Simulation summary

Cs$_3$RbGd$_4$Se$_8$ (R$\bar{3}$m) by DFT-PBEsol -> mass density 5.742 g/cm^3, mean nearest-neighbor separation 3.044 Å, cell parameter a 8.460 Å, c 24.43 Å, mean nearest-neighbour (NN) distance of rubidium for a coordination number of 6 3.502 Å, mean nearest-neighbour (NN) distance of cesium for a coordination number of 6 3.514 Å
SiSe$_2$ (I$\bar{4}$2d) by DFT-r2SCAN -> mass density 3.894 g/cm^3, mean nearest-neighbor separation 2.289 Å, mean nearest-neighbour (NN) distance of silicon for a coordination number of 4 2.289 Å [lab value: SiSe2 (Ibam): density 3.65 g/cm³]
Ba3Sr3ZrO8 (C2/m) by DFT-r2SCAN -> mass density 5.148 g/cm^3, mean nearest-neighbor separation 2.393 Å, cell parameter a 10.47 Å, length of lattice vector b 10.48 Å, c 7.328 Å, conventional unit-cell parameter β 134.2 degrees
Ca$_2$CoNiO$_2$ (I$\bar{4}$2m) by DFT-PBEsol -> mass density 4.516 g/cm^3, mean nearest-neighbor separation 1.998 Å, cell parameter a 5.036 Å, c 13.32 Å, mean nearest-neighbour (NN) distance of nickel for a coordination number of 2 1.785 Å, mean nearest-neighbour (NN) distance of cobalt for a coordination number of 2 1.776 Å
CaV2B6 (Immm) by DFT-r2SCAN -> mass density 3.954 g/cm^3, mean nearest-neighbor separation 1.988 Å, cell parameter a 3.088 Å, length of lattice vector b 6.794 Å, c 8.280 Å, mean nearest-neighbour (NN) distance of vanadium for a coordination number of 10 2.216 Å
Cu$_2$AgInTiSe$_4$ (P$\bar{4}$2m) by DFT-HSE06 -> mass density 5.065 g/cm^3, mean nearest-neighbor separation 2.517 Å, cell parameter a 5.995 Å, c 6.509 Å, mean nearest-neighbour (NN) distance of silver for a coordination number of 4 2.763 Å, mean nearest-neighbour (NN) distance of copper for a coordination number of 4 2.504 Å
Co$_2$AsPS$_2$ (Pm) by DFT-r2SCAN -> mass density 5.671 g/cm^3, mean nearest-neighbor separation 2.227 Å, mean nearest-neighbour (NN) distance of phosphorus for a coordination number of 4 2.237 Å, mean nearest-neighbour (NN) distance of arsenic for a coordination number of 4 2.295 Å
Sr$_4$Cu$_4$BiSb$_3$ (Imm2) by DFT-r2SCAN -> mass density 6.158 g/cm^3, mean nearest-neighbor separation 2.874 Å, cell parameter a 4.538 Å, length of lattice vector b 17.82 Å, c 7.864 Å, mean nearest-neighbour (NN) distance of bismuth for a coordination number of 3 2.664 Å
RbInBr$_2$ (C2/c) by DFT-r2SCAN -> mass density 3.880 g/cm^3, mean nearest-neighbor separation 3.082 Å, cell parameter a 10.11 Å, length of lattice vector b 9.175 Å, c 8.196 Å, conventional unit-cell parameter β 125.8 degrees
Al4InGa3N8 (Cm) by DFT-r2SCAN -> mass density 4.954 g/cm^3, mean nearest-neighbor separation 1.916 Å, cell parameter a 21.43 Å, length of lattice vector b 3.185 Å, c 5.530 Å, conventional unit-cell parameter β 104.9 degrees
Mg$_8$Ru$_4$Al$_3$In (Imm2) by DFT-r2SCAN -> mass density 4.599 g/cm^3, mean nearest-neighbor separation 2.660 Å, cell parameter a 4.386 Å, length of lattice vector b 17.08 Å, c 7.658 Å, mean nearest-neighbour (NN) distance of indium for a coordination number of 3 2.633 Å
Ga$_2$Si$_2$O$_7$ (C2/m) by DFT-r2SCAN -> mass density 4.459 g/cm^3, mean nearest-neighbor separation 1.676 Å, cell parameter a 6.263 Å, length of lattice vector b 8.101 Å, c 4.669 Å, conventional unit-cell parameter β 104.7 degrees
Cu$_4$In$_4$Te$_3$SeS$_4$ (P1) by DFT-PBEsol -> mass density 5.593 g/cm^3, mean nearest-neighbor separation 2.389 Å, cell parameter a 7.053 Å, length of lattice vector b 7.059 Å, c 8.219 Å, mean nearest-neighbour (NN) distance of selenium for a coordination number of 4 2.553 Å
Zr$_3$NbTa$_2$Au$_4$ (Amm2) by DFT-r2SCAN -> mass density 13.27 g/cm^3, mean nearest-neighbor separation 2.868 Å, cell parameter a 4.905 Å, length of lattice vector b 4.905 Å, c 15.77 Å, mean nearest-neighbour (NN) distance of niobium for a coordination number of 14 3.099 Å
Sc$_{12}$Ga$_2$AlZn (Imm2) by DFT-r2SCAN -> mass density 3.764 g/cm^3, mean nearest-neighbor separation 3.033 Å, cell parameter a 6.267 Å, length of lattice vector b 9.995 Å, c 10.86 Å, mean nearest-neighbour (NN) distance of aluminum for a coordination number of 12 3.091 Å
Mg2Au3Hg4 (C2/m) by DFT-PBEsol -> mass density 13.87 g/cm^3, mean nearest-neighbor separation 2.856 Å, cell parameter a 10.43 Å, length of lattice vector b 3.864 Å, c 8.906 Å, conventional unit-cell parameter β 105.9 degrees